Computed values

Within r2SCAN+rVV10, a two-dimensional structure of WMoO₆ [Pmn2₁] (3L) is found to have a hole effective mass (harmonic mean over directions) of 1.153 mₑ. Zn6SeTe5 [C2] was studied in PBE, where its hole effective mass (harmonic mean over directions) equals 0.198 mₑ. Within PBE+D3, Li₄SnGe₃N₄O₄ [P1] is found to have a hole effective mass (harmonic mean over directions) of 0.877 mₑ. Ga₂AlP₂As [P3m1] was studied in PBE, where its hole effective mass (harmonic mean over directions) equals 0.183 mₑ, its Hill-averaged shear modulus GH equals 46.33 GPa, its Young's modulus (Voigt–Reuss–Hill average) equals 114.7 GPa, its elastic tensor component C11 equals 143.2 GPa and its elastic tensor component C12 equals 42.68 GPa. Within LDA, ZnCd₃Te₃Se [R3m] is found to have a hole effective mass (harmonic mean over directions) of 0.137 mₑ, a Hill-averaged shear modulus GH of 17.58 GPa, a Young's modulus (Voigt–Reuss–Hill average) of 47.31 GPa, an ω_max(Γ) of the simulation cell of 189.6 1/cm and a ΔH_mix relative to ZnCd₃Te₄ (P4̄3m) and ZnCd₃Se₄ (P4̄3m) of 11.73 meV atom⁻¹. A two-dimensional structure of Ga₂TeSe [P6₃mc] (2L) was studied in r2SCAN+D3(BJ), where its hole effective mass (harmonic mean over directions) equals 0.208 mₑ. Within PBE+D3(BJ), Sn₅S₇Se₃ [Cm] is found to have a hole effective mass (harmonic mean over directions) of 0.515 mₑ. W₃S₄Se₂ [Cm] was studied in LDA, where its hole effective mass (harmonic mean over directions) equals 0.683 mₑ.